Formula & System & Functional & Remark & ¹⁴N Fermi contact hyperfine constant [MHz] & ¹⁴N anisotropic hyperfine constant b (A∥ = a + 2b) [MHz] & Quadrupolar coupling constant C$_Q$ for nitrogen-14 [MHz] & Local spin population from Voronoi analysis [electrons] \\
\hline
w-aluminium nitride & defect pair of a substitutional zirconium impurity at the aluminum site and interstitial nitrogen (Zr$_\text{Al}$–N$_\text{i}$), charge -1, spin 1/2, about C1 symmetry, nucleus: N with 2 Al at 1.78 to 1.89 Å and 1 Zr at 2.04 Å, part of the defect and with the most spin & DD-PBE0 on HSE06 geometries & this charge is never the stable one & 26.3 & 21.1 & 3.33 & 0.419 \\